Computed values

an optimally tuned hybrid (PBE-based, with a spin-orbit correction) run on strontium dialuminate (#15) finished: calculated E_g^dir − E_g (optimally tuned hybrid) = 0.00 eV